tetragonal ZnPd2Ta (P4/mmm)
functional: DFT (r2SCAN)
Ta 5d PDOS per atom integrated over occupied states: 4.0
centre of gravity of the occupied Ta 5d states with respect to the Fermi energy: -2.49 eV
Pd 4d PDOS per atom integrated over occupied states: 9.3
centre of gravity of the occupied Pd 4d states with respect to the Fermi energy: -3.74 eV
Zn 3d PDOS per atom integrated over occupied states: 10
centre of gravity of the occupied Zn 3d states with respect to the Fermi energy: -7.56 eV

monoclinic In2Pd4La3 (C2/m)
functional: DFT (r2SCAN)
La 5d PDOS per atom integrated over occupied states: 2.0
centre of gravity of the occupied La 5d states with respect to the Fermi energy: -2.22 eV
La 4f PDOS per atom integrated over occupied states: 0.2
centre of gravity of the occupied La 4f states with respect to the Fermi energy: -2.06 eV
Pd 4d PDOS per atom integrated over occupied states: 9.3
centre of gravity of the occupied Pd 4d states with respect to the Fermi energy: -3.23 eV

BaAgSi (P213)
functional: DFT (r2SCAN)
Ba 5p PDOS per atom integrated over occupied states: 6.0
centre of gravity of the occupied Ba 5p states with respect to the Fermi energy: -13.74 eV
Ag 4d PDOS per atom integrated over occupied states: 9.8
centre of gravity of the occupied Ag 4d states with respect to the Fermi energy: -5.26 eV
Si 3p PDOS per atom integrated over occupied states: 3.7
centre of gravity of the occupied Si 3p states with respect to the Fermi energy: -1.87 eV

tetragonal GaTaPt2 (P4/mmm)
functional: DFT (r2SCAN)
Ga 4p PDOS per atom integrated over occupied states: 2.3
centre of gravity of the occupied Ga 4p states with respect to the Fermi energy: -5.40 eV